Simulation summary

RbIrSbO6 (space group P312), +3.6% [11-20]/[0001] shear strain by DFT-PBEsol → net magnetization 0.2 μ_B/atom
TiMnPd6 (space group P4/mmm), under 10 GPa by PBEsol+SOC → net magnetization 0.5 μ_B/atom
Mn6Co7 (space group R-3m), at 4 GPa by DFT (r2SCAN) → net magnetization 2.3 μ_B/atom
Rh2CoPb (space group I4/mmm) by AM05 → net magnetization 0.6 μ_B/atom
MnGa4 (space group Im-3m) by DFT (LDA) → net magnetization 0.0 μ_B/atom
Mn3Fe2Co2 (space group Cm) by DFT-PBEsol → net magnetization 1.4 μ_B/atom
Fe3PtPdNi7 (space group Fmmm), 80% unlike-species pairs, Fmmm ordering by DFT (r2SCAN) → net magnetization 1.3 μ_B/atom
TaMoCo5Pt (space group P4/mmm) by r2SCAN+rVV10 → net magnetization 0.2 μ_B/atom
WV2CrN4 (space group Cmmm) by optPBE-vdW → net magnetization 0.5 μ_B/atom
Zr4Co3NiSi4 (space group I-42m), (001) in-plane biaxial strain of +1.5% by DFT (r2SCAN) → net magnetization 0.2 μ_B/atom
PuRu2Si2 (space group Fmmm), (001) in-plane biaxial strain of +3.6% by DFT (r2SCAN) (remark: not the ground state) → net magnetization 0.0 μ_B/atom
MnNi5 (space group P-62m) by DFT-PBEsol → net magnetization 1.0 μ_B/atom
Co3Cu3Bi2 (space group Amm2) by vdW-DF2 → net magnetization 0.5 μ_B/atom
TiRhCoPb (space group R3m), same cell size and shape as TiRhCoSn by DFT-PBEsol → net magnetization 0.0 μ_B/atom
Co6AgCu (space group C2/m) by DFT-PBEsol → net magnetization 1.3 μ_B/atom
stannite-type CuMn2InSe4 (space group I-42m), +1% uniaxial strain along [110] by LC-ωPBE → net magnetization 0.0 μ_B/atom
W3VSe8 (space group P-6m2) by r2SCAN+rVV10 → net magnetization 0.1 μ_B/atom
CrPt6Sb (space group P4/mmm) by DFT (r2SCAN) → net magnetization 0.5 μ_B/atom
Mn5Fe (space group Cmmm) by DFT-PBEsol (remark: doubtful: two programs disagree under PBEsol) → net magnetization 0.0 μ_B/atom
MnGa2SbO8 (space group Cmmm), under 10 GPa by r2SCAN+rVV10 → net magnetization 0.2 μ_B/atom
perovskite TlMnF3, uniaxial ε_[001] = +2%, ε_⊥ = 0 by B3PW91 → net magnetization 0.0 μ_B/atom
CoCuAuNi2 (space group P4mm), +1.6% biaxial strain in the (001) plane, other dimensions held by HISS → net magnetization 0.8 μ_B/atom
Pu2O2S (space group P-3m1), uniaxial ε_[0001] = +2.4%, ε_⊥ = 0 by DFT-PBEsol → net magnetization 2.0 μ_B/atom
V4HgO10 (space group Amm2), same cell size and shape as V4ZnO10 by DFT (r2SCAN) → net magnetization 0.1 μ_B/atom